DFT results

We ran PBEsol ΔSCF on r2SCAN+rVV10 geometries on a C atom (in C3H8N; bonded to 3 H and N) of the adsorbed product of the step Si-H* + Hf(NEtMe)4 → Si-NEtMe* + HfH(NEtMe)3 on Si(100)-(2×1), with one H on each dimer atom (coverage 0.85 per nm²) (remark: not checked against measurements; the product may have lower forms) and found that its core-level C 1s binding-energy shift (relative to C bonded to 3 H and N in gaseous Hf(NEtMe)4) is -0.55 eV.
When a C atom (in C3H10N, which has no bond to the surface; bonded to 3 H and C) of reacted HNEtMe (turned into C3H10N (with H from the slab, with no bond to the surface)) on silanol-terminated SiO₂ (α-cristobalite, (101) face) with 4.9 single ≡Si–OH sites per nm² (θ = 0.61 nm⁻²) is calculated with r2SCAN ΔSCF on r2SCAN+rVV10 geometries (remark: not checked against measurements; other products may be lower), the core-level C 1s binding-energy shift (relative to C bonded to 3 H and C in gaseous HNEtMe) is 0.42 eV, the initial-state part of the C 1s shift (relative to C bonded to 3 H and C in gaseous HNEtMe) is 1.09 eV and the final-state (screening) part of the C 1s shift (relative to C bonded to 3 H and C in gaseous HNEtMe) is -0.67 eV.